Simulation summary

K4PdPtAs2 (C2/m) / r²SCAN+rVV10 / Pt–As nearest-neighbor distance: 2.40 Å / Pd–As nearest-neighbor distance: 2.45 Å / K–As nearest-neighbor distance: 3.31 Å
epsilon-ferric oxide / r²SCAN+U / C11: 305 GPa / C12: 141 GPa / C13: 140 GPa / C22: 257 GPa / C23: 143 GPa / C33: 264 GPa
CsAgTeS3 (P21/c) / r²SCAN+rVV10 / electric field gradient Vzz at Te: -35.4 ×10²¹ V/m² / η of the EFG at Te: 0.05
Na4HgI4 (I4/m) / r²SCAN+rVV10 / DOS effective mass md* of the conduction band: 2.0 m0 / effective density of states at the conduction band edge at room temperature: 7.3e+19 per cm³ / CB1–CB2 separation: 0.36 eV / hole mass: 2.8 m0 / m*_DOS,h: 10 m0 / 300 K effective density of valence-band states NV: 8.4e+20 per cm³